Computed values

Formula & Space group & Case & Functional & Result \\
\hline
GeSi₃O₈ & P4̄ & - & vdW-DF-cx & theoretical energy gap 5.3 eV \\
Ag₃Cd & P6₃/mmc & (0001) facet, 9.5 Å slab & PBEsol & specific surface energy 1.0 J/m2 \\